| Formula | Space group | Case | Method | Remark | Formation energy [eV] |
|---|---|---|---|---|---|
| BaCu$_{2}$GeS$_{4}$ | P3$_{1}$21, no. 152 | neutral H interstitial, 24-atom cell, from the pure elements | r2SCAN+D3(BJ)-ATM | - | 1.02 |
| ordered PtSe$_{1.5}$Te$_{0.5}$ | P1, no. 1 | neutral Pt vacancy (next to 4 Se and 2 Te), 36-atom cell, from the pure elements | r2SCAN+D3(BJ) | - | 2.46 |
| URhSn | P$\bar{6}$2m, no. 189 | neutral Rh vacancy (next to 3 Sn and 6 U), 27-atom cell, from the pure elements | r²SCAN | doubtful: it includes the strain energy of another functional's geometry | 2.20 |
| Ti$_{4}$AlSiC$_{2}$ | P$\bar{6}$m2, no. 187 | neutral C interstitial, 32-atom cell, from the pure elements | mBEEF | doubtful: it includes the strain energy of another functional's geometry | 1.24 |
| MgCd$_{5}$Hg$_{2}$Te$_{8}$ | Pm, no. 6 | neutral Te vacancy (site 5 of 8), 32-atom cell, from the pure elements | r²SCAN | - | 0.27 |
| TiMo$_{3}$S$_{2}$Se$_{6}$ | P3m1, no. 156 | neutral S vacancy (site 1 of 2), 48-atom cell, from the pure elements | MS-PBEl | doubtful: it includes the strain energy of another functional's geometry | 3.06 |
| ordered Sn$_{0.5}$Ge$_{0.5}$ | P$\bar{6}$m2, no. 187 | neutral Sn vacancy (site 2 of 3), 36-atom cell, Ge-rich | r²SCAN | doubtful: a label or description may not fit the structure that was computed | 2.27 |
| InSn$_{3}$Te$_{4}$ | P4/mmm, no. 123 | neutral In vacancy, 32-atom cell, from the pure elements | HSE | doubtful: it includes the strain energy of another functional's geometry | 0.24 |
| LaHfAu$_{2}$Ga$_{2}$ | Amm2, no. 38 | neutral Au vacancy, 24-atom cell, from the pure elements | rMS-RPBEl | doubtful: it includes the strain energy of another functional's geometry | 2.44 |
| InGa$_{4}$AlSb$_{6}$ | Pm, no. 6 | neutral Al on the Sb site (site 5 of 6), 24-atom cell, from the pure elements | r²SCAN | - | 1.62 |
| Pt$_{7}$Sn | Fm$\bar{3}$m, no. 225 | neutral Pt on the Sn site, 32-atom cell, Pt-rich | SevenNet-0 (machine-learned potential) | - | 0.06 |
| La$_{2}$AgAl$_{7}$ | P$\bar{4}$m2, no. 115 | neutral La on the Al site (site 2 of 5), 40-atom cell, from the pure elements | BEEF-vdW | - | 2.23 |